With RPBE ΔSCF on r2SCAN+rVV10 geometries, we obtain for a surface Mo atom (bonded to 10 Mo, and to F of the adsorbate; level with the adsorbate-free surface's top heavy atom; one of 2 alike) beside intact adsorbed CF3 on clean Mo(110) surface (coverage 0.89 per nm²) (remark: its lab check passed, but had no case like this) a Mo 3d5/2 binding energy (referenced to the Fermi level, calibrated to one measured line) of 227.78 eV and a ΔE_B(Mo 3d5/2) relative to the substrate line of -0.11 eV.